First-principles data

At the rev-vdW-DF2 level, the reaction CuCl* + H* → Cu* + HCl* on Al/Cu-terminated θ-CuAl2(101) (remark: the saddle is only one stage's, and another may be higher; DFT didn't follow the whole path) shows a transition-state Cu–Cl bond length for the bond being broken of 2.43 Å, a d(Cl–H) at the transition state for the incipient bond of 1.49 Å, an imaginary frequency of the transition state (magnitude, rigid slab) of 497 cm-1, a Bader charge on the adsorbate in the transition state (net) of -0.99 e and a ΔZPE‡ (forward) of -0.10 eV.
According to PBEsol on HSE06 geometries, W on Ga's site in beta-Ga2O3 (C2/m) (charge +1, spin 1, on the Ga site with 6 O at a mean 2.00 Å, about C1 symmetry, nucleus: Ga with 4 O at 1.82 to 1.87 Å, 3.36 Å from the atom with the most spin) (remark: the isotropic part lacks core polarization) has a gallium-69 contact hyperfine constant of 47.5 MHz and a Ga-69 dipolar hyperfine constant A_dip (A∥ = A_iso + 2A_dip) of 1.72 MHz.
At the HISS level, Mn at the Si position in beta-silicon carbide (spin magnetic moments of 3 and 4 μB in charge states 0 and -1, respectively) (remark: this method missed its lab check) shows an acceptor ionization energy (−1/0) of 1.73 eV and a (−1/0) thermodynamic transition level below the conduction band edge of 1.02 eV.
At the CCSD(T)//ωB97X-D3(BJ) level, the gas-phase dissociation TaEtCl3 → TaEtCl2 + Cl (remark: not checked against measurements; a ground state's spin is unsure) shows a BDE at 0 K of 4.63 eV.
According to HSE06 ΔSCF on r²SCAN+rVV10 geometries, a Zr atom (bonded to 4 Cl, and to O of the surface) of intact adsorbed ZrCl4 on α-quartz SiO2(10-10) with 7.6 vicinal silanols per nm² (coverage 0.76 per nm²) (remark: not checked against measurements; less sure for a transition metal in a compound) has a Zr 3d5/2 BE shift from Zr with 4 bonded Cl neighbors in ZrCl₄ vapor of -0.91 eV.
At the DLPNO-CCSD(T)/CBS//B3LYP-D4 plus ωB97M-V/SMD solvation level, H₃O⁺-promoted acid hydrolysis of the Si–N bond at the SiF₂-NH unit of the silicon nitride model ring SiF₂NH(SiH₂NH) in water (adduct-free direct pathway, 1 M etchant, 3 added explicit waters) (remark: this method missed its lab check) shows a complexation free energy at 25 °C (reactant complex minus separated reactants) of 38.8 kJ/mol and a ΔG_PC relative to isolated reactants (T = 25 °C) of -110.6 kJ/mol.
At the TASK level, an Ga3-coordinated O that takes the place of an As dangling-bond atom near the interface of HfO₂ deposited on GaAs(110) (1.1 Å inside GaAs from its lower (110) interface with HfO₂ (interface 2)) (remark: one site in one model; shallow levels aren't counted; the defect moves or rebonds away from this site; includes a wider rearrangement of the stack) shows a stable charge state at the VBM of GaAs of 0.00 e and a thermodynamically stable charge state at E_F = E_CBM in GaAs of -2 e.
According to RPBE ΔSCF on r²SCAN+rVV10 geometries, a C atom (in a molecule with no bond to the surface; bonded to 3 H and C; one of 3 alike) of intact adsorbed NEt3 on clean Cu(111) (surface coverage 1.14 nm⁻²) (remark: not checked against measurements; the hole is probably overscreened in this small cell; a charge-transfer final state, so the main line may lie higher) has a core-level C 1s binding-energy shift (relative to C bonded to 3 H and C in gaseous NEt3, after adding the adsorbate-free surface's work function) of -0.74 eV.
According to DFT-r2SCAN, Ti on Al's site in wurtzite AlN (P63mc) (net spin 0 μB at charge +1 and 1 μB at charge 0) (remark: such values missed their lab check) has a PL FWHM (0 K, electron capture, initial charge +1) of 0.59 eV and a full width at half maximum of the emission band at 0 K for hole capture at charge 0 of 0.59 eV.
According to LC-ωPBE-D3(BJ)/SMD//B3LYP-D4, the aqueous oxidation of the Si-Si bond of Si(OH)3-SiH2BH3⁻ (a cluster model of boron-doped silicon) by peracetic acid (3 further explicit waters, etchant at 1 mol/L, multistep oxidation) (remark: this method missed its lab check) has a complexation free energy at 25 °C (reactant complex minus separated reactants) of 16.3 kJ/mol, a relative Gibbs energy of TS1 (Si-O formation, 25 °C, separated reactants taken as zero) of 93.9 kJ/mol, a relative free energy ΔG of the adduct IM1 at 25 °C (separated reactants taken as zero) of 92.7 kJ/mol, a Gibbs energy ΔG of the 2nd intermediate (addition complex) relative to the infinitely separated reactants at 25 °C of 66.2 kJ/mol, a Gibbs energy of the third transition state relative to the separated reactants (Si-O forms, Si-Si breaks, O-O breaks and 2 H transfers, 25 °C) of 98.8 kJ/mol and a ΔG_PC relative to isolated reactants (T = 25 °C) of -533.0 kJ/mol.
At the HISS level, H_O in a-GaZnO (Ga:Zn = 5:1) (averaged over sites, E_F = CBM, ½O₂ and ½H₂ references) (remark: a learned potential made the glass; not checked against measurements; at some sites another trap is over 1 eV lower) shows a defect formation energy E^f[X^q] for q = -1 of 4.25 eV.
According to ωB97X-D3(BJ), the transition state for the protolysis reaction RhF₆ + HN(CH₃)₂ → Rh(N(CH₃)₂)F₅ + HF in the gas phase (on the doublet surface) (remark: spin-contaminated) has an absolute value of the imaginary frequency of 217 cm-1, a Hirshfeld fragment charge (first reactant) of -0.41 e and an α minus β electron population on the first reactant's atoms of 1.89.
According to r²SCAN-D4/SMD//B3LYP-D4, aqueous Zr–N bond cleavage by HF and H₃O⁺ in the ZrF₃-NHZr(OH)₃ cluster model of an oxidized zirconium nitride surface (with 3 extra waters treated explicitly, 1 mol L⁻¹ preassembled etchant, metal first coordinates the incoming group) (remark: this method missed its lab check; the change with temperature is unreliable; the metal has fewer neighbors than in many solids, so may react far more easily than its film; the metal may hold too few waters; ωB97M-V's barriers on metals are below measured ones; forms with a further bridge, which can be much lower, were left out) has a common logarithm of the transition-state theory (TST) rate per bond per second with 1 molar pre-associated etchant at 80 °C of 6.2.
According to DFT-r2SCAN, a-ZrO₂/a-Al₂O₃ interface with a nearby oxygen vacancy (mixed Al/Zr coordination (2 Al, 1 Zr), 0.0 Å inside a-Al₂O₃ from interface 1) (remark: one site in one model; shallow levels aren't counted; a lower structure may be missing) has a stable charge state at the VBM of amorphous ZrO₂ of 2 e and a stable charge state with the Fermi level at the conduction band minimum of a-ZrO₂ of 0.00 e.
According to r²SCAN+rVV10//rev-vdW-DF2, SiH(CH₃)₃(ads) on Ru(0001) with an initial acetylacetonate coverage of 2.5 per nm² (1.59 nm² cell, acac: acetylacetonate) (remark: the same calculation in rev-vdW-DF2 missed its lab check on clean surfaces) has an adsorption energy E_ads (negative = bound) of -0.45 eV.
According to r²SCAN ΔSCF on r²SCAN+rVV10 geometries, a C atom (in C3H9Si; bonded to 3 H and Si; C-Si 1.88 Å) of reacted SiMe3Cl (split into C3H9Si (on O) and Cl (on Y)) on hydroxylated bixbyite Y2O3(111), with 3.1 bridging OH per nm² (coverage 0.52 per nm²) (remark: its lab check passed, but had no case like this; other products may be lower) has a C 1s core-level binding energy (CLBE, from the surface's pre-adsorption vacuum level, aligned to one measured peak) of 288.64 eV.